Simulation summary

We ran a mean-field microkinetic model on r2SCAN+rVV10//rev-vdW-DF2 (worse than guessing on published processes) on thermal ALD of CoSi2 on Si-terminated CoSi2(111) from Co(CH2CHCH2)(CO)3, then SiCl4, then H2 (doses: 10 Pa for 2 s then 100 Pa for 10 s then 100 Pa for 10 s, with 5 s purges) (remark: this model missed its lab check; growth from the precursor alone may be false; the model has no sink for the precursor's carbon, so any that stays limits growth; unlimited, CVD-like growth from an endless supply of gas, off the film's composition, with solid C favoured) and found that its net Co growth per cycle (400 °C) is 6.9 atoms/nm² and its net Si growth per cycle (400 °C) is 0.039 atoms/nm².

We ran a mean-field microkinetic model on optB88-vdW//rev-vdW-DF2 (worse than guessing on published processes) on three-step thermal ALD of CoSi with Co2(CO)8, SiHCl3 and H2 pulses, in that order, on CoSi(100) with mixed Co–Si termination (doses: 10 Pa for 2 s then 100 Pa for 10 s then 100 Pa for 10 s, with 5 s purges) (remark: this model missed its lab check; growth from the precursor alone may be false; the model has no sink for the precursor's carbon, so any that stays limits growth; unlimited, CVD-like growth from an endless supply of gas, off the film's composition, with solid SiO2 favoured) and found that its net Co growth per cycle (200 °C) is 7.1 atoms/nm² and its net Si growth per cycle (200 °C) is 1.0 atoms/nm².